## dissociation of adsorbed HCHO into adsorbed CH2 and O on Cl-precovered Ru(0001) (5.9 Cl atoms per nm²), in-plane cell area 1.02 nm²
harmonic transition-state theory on RPBE//rev-vdW-DF2 results
remark: any barrier to entering the layer is left out
decadic logarithm of the reactive sticking coefficient at 300 °C in the absence of blocking by the layer: -14.0

## wurtzite ZnO (P63mc), Pd on Zn's site, charge 0, spin 1, about Cs symmetry, nucleus: Zn with 4 O at 1.96 to 1.99 Å, 3.12 Å from the atom with the most spin, mean of 2 alike
r2SCAN on HSE06 geometries results
zinc-67 nuclear quadrupole coupling constant (NQCC): -4.24 MHz
atomic spin population (Voronoi partitioning): 0.004 electrons

## gas-phase dissociative ionization e⁻ + Mo(CO)4(py) → Mo(CO)3(py)⁺ + CO + 2 e⁻, py: pyridine
ωB97M-V//ωB97X-D3(BJ) results
remark: not checked against measurements; far from the other functionals
thermochemical onset at 0 K: 7.99 eV

## interstitial F in amorphous Ga-Zn oxide (Ga:Zn = 5:1), at a site where it rests at charge -1 as a fluoride ion, with F bonded to Ga at 1.96 Å, Zn at 2.23 Å, Fermi level at the conduction band minimum, against ½F2
r2SCAN results
remark: a learned potential made the glass; not checked against measurements; one site in one model
energy of formation for charge state -1: -3.81 eV

## Rh at the Σ13 (431)[-111] symmetric tilt grain boundary in bcc Mo, solute on the Mo site 2.9 Å away from the interface plane, boundary area of 1.01 nm² per solute atom
r2SCAN results
remark: this method missed its lab check
impurity segregation energy with respect to the substitutional position in bulk Mo (negative = attractive): -0.24 eV

## activated complex for boron diffusion into the (110) face of CoAl terminated by aluminum and cobalt, 1.5 B/nm², most stable subsurface site at depth ≤ 2.15 Å ↔ most stable site at depth 2.15–4.3 Å
rev-vdW-DF2 results
h_B above the clean-surface top atomic plane: -2.92 Å
d_min(B–Co): 1.81 Å
d_min(B–Al): 2.00 Å
Bader charge of the boron atom: -1.01 e

## 4H-carborundum (P63mc), Au_Si, 4H polytype, charge 0, spin 3/2, on the hexagonal site of Si, about C3v symmetry, nucleus: Si with 4 C at 1.85 to 1.89 Å, 3.11 Å from the atom with the most spin, mean of 6 alike
HSE06 results
remark: the isotropic part lacks core polarization
Fermi-contact hyperfine coupling a for silicon-29: 3.93 MHz
²⁹Si anisotropic hyperfine parameter b (with A∥ = a + 2b): -0.30 MHz

## alpha-quartz silicon(IV) oxide (P3221), Mg_Si-N_O associate, most stable geometry for each charge state
r2SCAN results
remark: not checked against measurements
relaxation volume ΔV_rel of the 0 charge state: -8.0 Å^3